According to HSE06@PBE, a (110)-oriented surface of Rb2 Se3 (space group Cmc21) (18.7 Å thick film) has a calculated smallest direct gap of 1.596 eV.
According to HSE06@PBE, a 2D sheet of Pt1 S3 Se3 Sn2 (space group Cm) (1-layer slab) has a calculated smallest direct gap of 1.905 eV.
According to LDA (VWN), a 2D sheet of ordered W0.5Mo0.5Te2 (space group Pmma) (1-layer slab) has a calculated smallest direct gap of 1.109 eV.
According to DFT-HSE06, 4H-tin disulfide has a calculated smallest direct gap of 2.233 eV. Measurements on SnS2 (CdI2 type (C6), P-3m1) find a smallest direct gap of 2.88 eV (direct transition, optical absorption).
At the HSEsol level, a 2D sheet of Re1 S4 Ta1 (space group Pm) (1-layer slab) shows a calculated smallest direct gap of 2.099 eV.
At the HSEsol level, a (11-20)-oriented surface of In1 O3 Sc1 (space group R3c) (10.8 Å thick film) shows a calculated smallest direct gap of 3.407 eV.
At the HSE06@PBE level, the (001) surface of diamond cubic Si (space group Fd-3m) (5.4 Å film, hydrogen-capped) shows a calculated smallest direct gap of 2.737 eV. Experimentally, bulk Si (Fd-3m) has a smallest direct gap of 3.43 eV (0 K, at zone centre).
According to HSEsol, a (010)-oriented surface of Ag3 Bi1 In2 O6 (space group C2/m) (15.3 Å thick film) has a calculated smallest direct gap of 2.656 eV.
According to r2SCAN+D3(BJ)-ATM, the (010) surface of Al2GeSiO7 (space group Cm) (7.8 Å film) has a calculated smallest direct gap of 3.737 eV.
At the HSE06@PBE level, Bi3 Sb1 Se1 Te5 (space group Cm) shows a calculated smallest direct gap of 0.878 eV.
According to DFT-r2SCAN, a (001)-oriented surface of cadmium antimonide (CdSb) (space group Pbca) (8.7 Å thick film) has a calculated smallest direct gap of 1.023 eV.
At the WC level, the (0001) surface of α-quartz GeO2 (space group P3121) (9.4 Å film) shows a calculated smallest direct gap of 2.635 eV. As measured, bulk GeO2 (hexagonal, quartz type, P3121) has a band gap of 6.6 eV.
According to DFT (LDA), a (101)-oriented surface of TlSe-type thallium indium ditelluride (10.7 Å thick film) has a calculated smallest direct gap of 0.818 eV.
According to HSE06@PBE, α-Ga2O3 (space group R-3c) has a calculated smallest direct gap of 4.167 eV. As measured, it has a smallest direct gap of 5.3 eV (α (corundum)).
At the DFT-PBE level, a (11-20) film of BaSrO2 (about 8 Å thick ({110} on the underlying cubic axes)) shows a calculated smallest direct gap of 1.770 eV.
At the DFT-r2SCAN level, the (11-20) surface of NaSnP (space group P63mc) (9.8 Å film) shows a calculated smallest direct gap of 0.453 eV.